DFT results

We ran DFT-r2SCAN on N occupying the oxygen site in underdense a-InGaZnO$_4$ (ρ = 5.53 g cm⁻³) (O site originally coordinated by Ga (1.86 Å), Zn (1.96 Å) and In (2.11 Å)) (remark: a learned potential made the glass; not checked against measurements, and a related check on crystals missed; a single hole may be bound too weakly; one site in one model) and found that its E$_{CBM}$ - E(+1/0) is 0.80 eV, its E$_{CBM}$ - E(0/−1) is 0.61 eV, its E(+1/0) - E$_{VBM}$ is 0.73 eV and its E(0/−1) - E$_{VBM}$ is 0.91 eV.